We ran HSE06 on substitutional Ga on the As site near the interface of Al2O3 on cation-terminated In0.5Ga0.5As(001) (within the In0.5Ga0.5As layer, 0.7 Å from its lower (001) face (cation-terminated) adjoining Al2O3 at interface 2, first shell 2 Ga + 2 In) (remark: one site in one model; shallow levels aren't counted; includes a wider rearrangement of the stack; the defect moves or rebonds away from this site) and found that its preferred charge state in the p-type limit (Fermi level at the In0.5Ga0.5As VBM) is 2 e and its stable charge state for the Fermi level at the In0.5Ga0.5As conduction band minimum is 0.00 e.